Calculations on a substitutional N impurity at the O site (site 3 of 4) in TiVO4 (#2) (1/24 substitution) with r2SCAN+rVV10 yield a net spin magnetic moment per cell of 5 μB and a maximum local spin moment of 0.764 μB.

With GGA-PBEsol, we obtain for Ga2Al2AsSb3 (#8) an aggregate compressional wave velocity V_P of 4.547 km s⁻¹, an aggregate shear-wave velocity V_S of 2.585 km s⁻¹ and a Θ_D (elastic) of 284.2 K.

With GGA-PBEsol, we obtain for a neutral Ag-on-Ni antisite in ZrNi4Ag (#216) (24-atom simulation cell) a DOS within ~0.4 eV of E_F of 0.691 states/eV per atom.

Calculations on CaAgF3 (#161) with GGA-PBEsol yield a Voigt–Reuss–Hill shear modulus of 16.47 GPa, a Young's modulus E in the Hill approximation of 45.35 GPa, a single-crystal elastic constant C11 of 102.4 GPa, a single-crystal elastic constant C12 of 69.20 GPa and a single-crystal elastic constant C13 of 51.45 GPa.

With DSH, we obtain for Al substituting for Ga in BaGa2B2O7 (Cmcm) (1 in 4) a theoretical widest band gap in the vicinity of the Fermi level of 8.293 eV and a theoretical energy gap between occupied and unoccupied states of 8.293 eV.

With LDA, we obtain for a substitutional Ni impurity at the Ru site in Ru2CoAl3 (#164) (1/12 substitution) a DOS within ~0.4 eV of E_F of 0.700 states/eV per atom.

With WC, we obtain for the (010) surface plane of GaAlBAs3 (#8) (3.8 Å thin film) an electron affinity χ of 3.6 eV.

With r2SCAN+rVV10, we obtain for the (010) surface plane of Tl2HgSe2 (#55) (11.4 Å thin film) a theoretical min. direct gap of 1.405 eV.

With r2SCAN+SOC, we obtain for a substitutional W impurity at the Nb site in NbAsTe (#12) (1/10 substitution) (remark: doubtful: it includes the strain energy of another functional's geometry) an energy of substitution of 2.2 eV.

Calculations on La3ZnAl3Si2 (#189) with HSE (remark: doubtful: it includes the strain energy of another functional's geometry) yield a formation energy from the elements of -0.6 eV per atom.

Calculations on a substitutional Zr impurity at the Sc site in Sc3PtGa2Al3 (#189) (1/9 substitution) with GGA-PBEsol yield an energy of substitution of 0.2 eV.

Calculations on MgCdPbHgSe4 (#82) with r²SCAN yield a cell volume per atom of 31 Å³ per atom.